Calculated properties

| compound | space group | case | theory | remark | result |
|---|---|---|---|---|---|
| Ti45Si30O25 as a non-crystalline solid | - | melt-quenched, atoms at rest | LDA + Kubo-Greenwood on PBEsol geometries | the same calculation in r2SCAN missed its lab check on glasses; a learned potential made the glass | residual resistivity 232 μΩ cm |
| amorphous HfO2 with 6.7 OH per nm², then modified (OH replaced by Cl: 6.7 per nm²) | - | recoil ejection of HfCl4 from the surface, kick along the outward normal to the group HfCl4 as a whole with ligands that it shared with its neighbours, which has 2 Hf-O and 4 Cl-Hf bonds to the surface and whose Hf lies 2.37 Å below the highest atom, 1.19 nm² cell at 0 K | HSE06 on r²SCAN geometries | not checked against measurements; a learned potential made the glass | frozen-atom removal energy (to take neutral HfCl4 far away with every atom frozen) 12.84 eV |
| CH3CHI* → CH2CHI* + H* on Pt(111) | - | - | RPBE//rev-vdW-DF2 | - | activation barrier from the adsorbed reactant 1.07 eV |
| diamond cubic silicon | #227 | Si_i–B_Si complex, net spin 0 μB at charge +1 and 1 μB at charge 0 | DD-r²SCAN + one-dimensional multiphonon theory with HSE06 coupling | one charge is never the lowest (negative U); the carrier changes its orbital on the way; from an extrapolated curve; other routes probably dominate; such values missed their lab check badly, and real capture can be far faster | direct multiphonon capture cross-section at 300 K (electron capture at charge +1) 4e-15 cm² |
| anatase TiO2 | I41/amd | Y on Ti's site, net spin 2 μB at charge +1 and 1 μB at charge 0 | HISS | the same atoms are lower as another defect | mass-weighted displacement ΔQ between the charge states (+1/0) 3.06 amu^½ Å; largest displacement of an atom between the charge states (+1/0) 0.26 Å |
| ZB gallium(III) arsenide | - | H_i–B_Ga complex, charge 0, spin 1/2, about C3v symmetry, nucleus: As with 1 H at 2.02 Å and 3 Ga at 2.42 to 2.43 Å, with the most spin | DD-PBE0 on HSE06 geometries | - | quadrupole coupling eQVzz/h of ⁷⁵As 91.7 MHz; net spin on the atom (in its Voronoi cell) 0.490 electrons |
| tantalum metal | #229 | point defect N_i, under 1 bar of N2, if no compound forms | r²SCAN+rVV10 on rescaled r²SCAN geometries | the same calculation in r2SCAN missed its lab check on heats of solution; beyond the dilute limit, so only a formal value | log10 of the solubility in N atoms per host atom (100 °C) 37.5; log10 of the solubility in N atoms per host atom (400 °C) 19.0; log10 of the solubility in N atoms per host atom (800 °C) 10.5 |
| layered hexagonal (held flat) AlN with Zn on 8.33% of the cation sites and Ti on 8.33% of the cation sites | - | clamped to the wurtzite phase's (0001) plane at -1% biaxial strain, one quasi-random Al40Zn4Ti4N48 cell | PBEsol | not checked against measurements | energy relative to the wurtzite film 391.2 meV per formula unit |